Computed values

According to r2SCAN, an O atom (bonded to 2 In and 2 Zn; 3.64 Å from the defect) at interstitial H (charge +1; as a hydroxyl; nearest metals Zn at 2.5 Å, Zn at 2.5 Å, In at 2.8 Å, In at 2.8 Å and Ga at 2.9 Å) in amorphous InGaZnO4 of low density (5.24 g/cm³) (remark: not checked against measurements; a learned potential made the glass; includes a lasting rearrangement of the glass; without the cell's charged background, about 0.2 eV higher per unit of positive charge; with the core hole its sign may differ) has an initial-state O 1s core-level shift (CLS) from the mean O binding energy in the defect-free film of 0.12 eV and an initial-state contribution to the O 1s binding energy shift, referenced to the same atom with no defect present of 0.01 eV.